Simulation summary

| crystal | symmetry | method | theoretical smallest direct gap [eV] |
|---|---|---|---|
| CsRbPdSi2 | P3m1 | DFT-PBEsol | 0.456 |
| Ga2Al4As5P | P3m1 | LC-ωPBE | 6.791 |
| C6H6N2O2S | P-1 | HSE06+D3(BJ) | 3.746 |
| Cu₂I₆Te | No. 148 | optB88-vdW | 0.835 |